Computed values

We ran PBEsol on the (10-10) surface of TiPd2In [P63/mmc] (7.6 Å film) and found that its vacuum work function is 4.56 eV.
We ran r2SCAN on the (010) surface plane of Ag2 Au6 In1 [C2/m] (6.3 Å film) and found that its vacuum work function is 4.71 eV.
When a (001) surface slab of Al1 Au3 Ga2 (about 10 Å thick ({001} on the underlying tetragonal axes), with Pt for the outermost Au) is calculated with HSE06, the vacuum work function is 4.61 eV.
We ran PBEsol on the (010) surface plane of Ni1 P1 S1 [P2<sub>1</sub>/c] (8.2 Å film) and found that its vacuum work function is 5.27 eV.
When the (10-10) surface plane of Pd2 Sb1 Zr1 [P6<sub>3</sub>/mmc] (7.7 Å film) is calculated with r2SCAN, the vacuum work function is 3.88 eV.
When the (100) surface plane of Ag2 Ba1 Sn2 [I4/mmm] (7.2 Å film) is calculated with HSE06, the vacuum work function is 3.73 eV.
When the (101) surface of Ti2TaSi2 [P4/mbm] (9.0 Å film) is calculated with rev-vdW-DF2, the vacuum work function is 4.10 eV.
We ran r2SCAN+D3(BJ) on the (100) surface plane of Rh1 Sn1 Y2 [P2<sub>1</sub>/m] (5.8 Å film) and found that its vacuum work function is 3.87 eV.
When the (110) surface of HfAuAg [P4/mmm] (9.9 Å film) is calculated with vdW-DF, the vacuum work function is 4.18 eV.
We ran r2SCAN on the (11-20) surface of MnPdS2 [R-3m] (6.2 Å film) and found that its vacuum work function is 5.03 eV.
We ran rev-vdW-DF2 on the (0001) surface of MgPd6Ga8 [R-3] (10.3 Å film) and found that its vacuum work function is 4.50 eV.
We ran vdW-DF-cx on the (010) surface plane of Cu2 Mn1 Zn6 [C2/m] (7.6 Å film) (remark: not the ground state) and found that its vacuum work function is 4.03 eV.